Computed values

* HfO2-Al2O3-SiO2-TiO2 glass (molar ratio 67.5:18.3:7.1:7.1): r2SCAN+rVV10 (remark: a learned potential made the glass) density 7.15 g/cm³
* Co60Y22Fe18 glass: r²SCAN (remark: a learned potential made the glass) density 7.10 g/cm³